DFT results

We ran DFT (PBE) on InGaO3 (space group R32) (remark: doubtful) and found that its directional harmonic mean hole mass ⟨1/mh*⟩⁻¹ is 2.543 m_0. Measurements on Se (P3121) find a hole mass of 1.4 m_e (trigonal, density-of-states). We ran PBE+D3(BJ) on selenium (space group P3₁21, #152) and found that its directional harmonic mean hole mass ⟨1/mh*⟩⁻¹ is 0.235 m_0. We ran r2SCAN+D3(BJ)-ATM+SOC on YInSc₈Ga₂N₁₂ (space group C2/m, #12) and found that its directional harmonic mean hole mass ⟨1/mh*⟩⁻¹ is 0.408 m_0. We ran rev-vdW-DF2 on W₂SeTe₃ (space group Pmm2, #25) (remark: doubtful) and found that its directional harmonic mean hole mass ⟨1/mh*⟩⁻¹ is 0.546 m_0. When a two-dimensional (2D) nanosheet of HfSSe (space group P3m1, #156) (2L) is calculated with DFT (r2SCAN), the directional harmonic mean hole mass ⟨1/mh*⟩⁻¹ is 0.230 m_0. When Na₂Ba₆BiSbO₁₂ (space group R-3, #148) is calculated with DFT-LDA, the directional harmonic mean hole mass ⟨1/mh*⟩⁻¹ is 2.205 m_0, the isotropic shear modulus μ (Hill approximation) is 44.73 GPa, the isotropic Young's modulus in the Voigt–Reuss–Hill (VRH) scheme is 115.8 GPa, the highest phonon frequency at q = 0 for the cell used in the calculation is 607.0 cm^-1, the energy of mixing ΔE_mix (reference states: NaBa₃BiO₆ and NaBa₃SbO₆, both in space group R-3c) is 0.675 meV atom⁻¹ and the VRH Poisson's ratio is 0.294. We ran DFT (PBEsol) on bismuth orthovanadate (space group P4/nbm, #125) and found that its directional harmonic mean hole mass ⟨1/mh*⟩⁻¹ is 0.426 m_0, its isotropic shear modulus μ (Hill approximation) is 47.90 GPa, its isotropic Young's modulus in the Voigt–Reuss–Hill (VRH) scheme is 128.4 GPa, its second-order elastic constant C11 is 180.7 GPa, its second-order elastic constant C12 is 92.89 GPa and its second-order elastic constant C13 is 112.4 GPa. When Cd₅SeTe₄ (space group Cm, #8) is calculated with PW91, the directional harmonic mean hole mass ⟨1/mh*⟩⁻¹ is 0.151 m_0.